Simulation summary

Task: estimate the hybrid DFT (HSE06) result for Cs2VMnF6 in Fm-3m (remark: without LO-TO splitting).
Answer: highest Γ-point phonon frequency 436 1/cm

Task: estimate the DFT (r2SCAN) result for LuInSe2 in R3m (remark: without LO-TO splitting).
Answer: highest Γ-point phonon frequency 168 1/cm

Task: estimate the DFT (PBEsol) result for Rb2TeS2 in Cmc21 (+2% (001) biaxial strain).
Answer: lowest zone-centre optic mode frequency (negative when imaginary) 43.43 1/cm

Task: estimate the PET-MAD-S 1.6 (machine-learned potential) result for Y4Zr4Pb3Sb in I4mm.
Answer: K0 64 GPa

Task: estimate the DFT (r2SCAN) result for Ni9In2Sb in P-3m1.
Answer: DOS within ~0.4 eV of EF 0.741 states/eV per atom, spin polarization near the Fermi level -32.53 %, highest zone-center phonon frequency of the computed cell 263.4 1/cm, maximum atom-resolved spin moment 0.204 μB and mixing energy relative to Ni3In and Ni3Sb in the Pm-3m structure -16.33 meV atom⁻¹

Q: What does PET-OMAD-S (machine-learned potential) give for GaAlAsSb in Pmm2?
A: The cell volume per atom is 25.7 Å3/atom.

Task: estimate the DFT (PBEsol) result for Ba4ZrSnO8 in Cmmm.
Answer: highest zone-center phonon frequency of the computed cell 745.1 1/cm, harmonic average of the effective mass of holes over crystal directions 2.037 m_e, G_VRH 57.67 GPa, Young's modulus (Voigt–Reuss–Hill average) 148.2 GPa, ν (Hill average) 0.284 and longitudinal wave velocity of the polycrystalline aggregate 5.464 km s⁻¹

Q: What does PET-OMat-S (machine-learned potential) give for Co4Ti3Mn in Im-3m (remark: without LO-TO splitting)?
A: The highest Γ-point phonon frequency is 294 1/cm.

Task: estimate the DFT (PBEsol) result for stannite Ag2CdSnSe4 (+1.5% (110) biaxial strain).
Answer: lowest zone-centre optic mode frequency (negative when imaginary) 29.42 1/cm

Task: estimate the r²SCAN+SOC result for PtAg2In in I-4m2.
Answer: calculated energy gap 0.00 eV

Task: estimate the rVV10 result for BiSb3S6 in Cm.
Answer: lowest zone-centre optic mode frequency (negative when imaginary) 46.61 1/cm

Task: estimate the TASK result for CrP in I41md (lattice fixed to that of VP).
Answer: DOS within ~0.2 eV of EF 0.575 states/eV per atom, average Fermi velocity 2.779 10⁵ m/s, spin polarization near the Fermi level -15.27 % and maximum atom-resolved spin moment 2.125 μB

Q: What does DFT (r2SCAN) give for NiAuSn in I4/mmm (-0.75% uniaxial strain along [100])?
A: The lowest zone-centre optic mode frequency (negative when imaginary) is 61.09 1/cm.

Q: What does optB88-vdW give for Rb4NaH5 in R-3m?
A: The cell volume per atom is 23.7 Å3/atom.

Q: What does DFT (PBEsol) give for Mg5SSeTe3 in R3m?
A: The cell volume per atom is 29.5 Å3/atom.

Q: What does PET-OMat-S (machine-learned potential) give for AgLiSn2Br6 in R3?
A: The cell volume per atom is 32.1 Å3/atom.

Q: What does r²SCAN+D3(BJ)+SOC give for V4Mo3 in R-3m?
A: The DOS within ~0.2 eV of EF is 0.833 states/eV per atom.

Q: What does DFT (PBEsol) give for CaAuF5 in P-1 (+1% (001) biaxial strain)?
A: The lowest zone-centre optic mode frequency (negative when imaginary) is 66.26 1/cm, the ε∞ (isotropic average) is 2.306 and the zero-frequency electronic refractive index (directional average) is 1.519.

Task: estimate the DFT (PBEsol) result for AuCuSn in Imm2.
Answer: E_form -0.03 eV per atom

Task: estimate the hybrid DFT (HSE06) result for Ti4B2PSe in P-6m2.
Answer: DOS within ~0.2 eV of EF 0.351 states/eV per atom

Task: estimate the r²SCAN0 result for NaMgP in F-43m (lattice fixed to that of NaMgAs).
Answer: calculated energy gap 2.91 eV

Task: estimate the HSE12s result for Na2MgZnAs2 in P-4m2.
Answer: calculated energy gap 1.14 eV

Q: What does DFT (PBEsol) give for TiMoPt2Al4 in Pmmm?
A: The lowest zone-centre optic mode frequency (negative when imaginary) is 78.96 1/cm.

Task: estimate the PET-OMat-S (machine-learned potential) result for V2Co3Al in P4/mmm.
Answer: G_VRH 91.71 GPa, Young's modulus (Voigt–Reuss–Hill average) 235.3 GPa, C11 260.4 GPa, C12 146.6 GPa, C13 130.8 GPa and C33 289.7 GPa

Task: estimate the r²SCAN+SOC result for AlCdPt2In2 in P-4m2 (on the lattice of MgCdPt2In2).
Answer: calculated energy gap 0.00 eV

Task: estimate the DFT (PBEsol) result for Sc2CoAl8 in P4/mmm.
Answer: cell volume per atom 16.2 Å3/atom

Task: estimate the DFT (r2SCAN) result for TaNb2N3 in Imm2.
Answer: density 10.44 g/cm³, mean nearest-neighbour (NN) spacing 2.218 Å, lattice parameter along the a axis 2.903 Å, b-axis lattice constant 2.903 Å, cell parameter along the c axis 30.86 Å and average of the 6 shortest interatomic distances from the N site 2.232 Å

Q: What does PET-OMat-S (machine-learned potential) give for W6IrAl in Pm-3?
A: The lowest zone-centre optic mode frequency (negative when imaginary) is 98.62 1/cm.

Q: What does PBEsol+U give for Mg2GeSiN4 in I-4?
A: The ε∞ (isotropic average) is 4.752, the zero-frequency electronic refractive index (directional average) is 2.180 and the refractive index difference ne − no is 0.084.

Task: estimate the SevenNet-l3i5+D3(BJ) (machine-learned potential) result for Sn4O2F2IBr in Cmm2.
Answer: G_VRH 14.87 GPa, Young's modulus (Voigt–Reuss–Hill average) 38.37 GPa, highest zone-center phonon frequency of the computed cell 341.5 1/cm, ν (Hill average) 0.290, longitudinal wave velocity of the polycrystalline aggregate 2.908 km s⁻¹ and polycrystalline shear wave velocity 1.581 km s⁻¹

Task: estimate the DFT (r2SCAN) result for In2SnS in I-42d.
Answer: cell volume per atom 31.1 Å3/atom

Task: estimate the HISS result for Zr2AgAuZn2 in P-6m2.
Answer: DOS within ~0.2 eV of EF 0.532 states/eV per atom